Crystal; Space group; System; Functional; Density of states within about 0.4 eV of the Fermi energy [states/eV per atom]
CuAuMg4; I422, no. 97; point defect Mg_{Cu}^0, 48-atom host supercell; SOGGA; 0.351
Ag2CuAlSe4; I-4; neutral Ag vacancy (site 1 of 2), 32-atom cell; HSE06; 0.597
In3Pd13; Amm2, no. 38; point defect Zn_{In} (next to 1 In and 11 Pd), 1/6 substitution; HSE06; 0.481
ZnPt4La; F-43m, no. 216; -; HSE06; 0.290